First-principles data

r²SCAN on r²SCAN+rVV10 geometries run on clean C54 TiSi2(001) surface, adsorbed atomic Cl, θ = 0.64 nm⁻² (remark: the thin slab distorts; the surface is metastable, as it has a lower form; includes a rearrangement of the slab; a bond of the surface opens) finished: work function after adsorption = 4.52 eV
r²SCAN on r²SCAN+rVV10 geometries run on bare (110) face of NiAl, intact adsorbed CpH, θ = 1.08 nm⁻² finished: work function after adsorption = 3.80 eV
r²SCAN on r²SCAN+rVV10 geometries run on bare (110) face of RuAl, intact adsorbed GaMe3, θ = 1.00 nm⁻² (remark: at best metastable, as a reacted form is lower) finished: work function after adsorption = 4.38 eV
r²SCAN on r²SCAN+rVV10 geometries run on W(110) (clean surface), intact adsorbed SiHCl3, θ = 0.88 nm⁻² (remark: at best metastable, as a reacted form is lower) finished: work function after adsorption = 3.86 eV
r²SCAN on r²SCAN+rVV10 geometries run on Rh(111) (clean surface), reacted Si2H6 (split into H2Si2 (on Rh) and 4 × H (on Rh)), θ = 1.01 nm⁻² (remark: other products may be lower) finished: work function after adsorption = 4.81 eV
r²SCAN on r²SCAN+rVV10 geometries run on Al(111) (clean surface), adsorbed atomic F, θ = 0.91 nm⁻² finished: work function after adsorption = 4.52 eV
r²SCAN on r²SCAN+rVV10 geometries run on 0.25 ML O(hcp)/Ru(0001)-(2×2), intact adsorbed BCl3, θ = 0.99 nm⁻² (remark: at best metastable, as a reacted form is lower) finished: work function after adsorption = 5.40 eV
r²SCAN on r²SCAN+rVV10 geometries run on Ir(111) (clean surface), reacted N2O (split into N2 (on Ir) and O (on Ir)), θ = 0.98 nm⁻² (remark: other products may be lower) finished: work function after adsorption = 5.56 eV
r²SCAN on r²SCAN+rVV10 geometries run on p(2×1)-O/Mo(110) (0.5 ML, threefold hollow), reacted CF3COOH (split into C2F3O2 (on Mo) and H (on Mo)), θ = 0.89 nm⁻² (remark: other products may be lower) finished: work function after adsorption = 5.49 eV
r²SCAN on r²SCAN+rVV10 geometries run on structurally distorted (100)-oriented cubic TaN with a bare surface, reacted H2S (split into SH (on Ta) and H (on Ta)), θ = 0.65 nm⁻² (remark: the thin slab distorts; the surface is metastable, as it has a lower form; other products may be lower) finished: work function after adsorption = 3.66 eV
r²SCAN on r²SCAN+rVV10 geometries run on Cu(111) (clean surface), intact adsorbed MeNHNH2, θ = 1.14 nm⁻² finished: work function after adsorption = 3.25 eV
r²SCAN on r²SCAN+rVV10 geometries run on bare (100) face of TiN, intact adsorbed NF3, θ = 0.86 nm⁻² (remark: at best metastable, as a reacted form is lower) finished: work function after adsorption = 2.74 eV
r²SCAN on r²SCAN+rVV10 geometries run on CoSi2(111) without adsorbates, its outer trilayer consisting of one Co plane between two Si planes, intact adsorbed CoCp(CO)2, θ = 0.91 nm⁻² (remark: partly dissociated, with a bond stretched by over 18%) finished: work function after adsorption = 4.17 eV
r²SCAN on r²SCAN+rVV10 geometries run on bare (010) surface of NiSi (space group Pnma, b < a and b < c), reacted AlMe3 (split into C2H6Al (on Ni and Si) and CH3 (on Si)), θ = 0.89 nm⁻² (remark: the thin slab distorts; the surface is metastable, as it has a lower form; other products may be lower) finished: work function after adsorption = 4.56 eV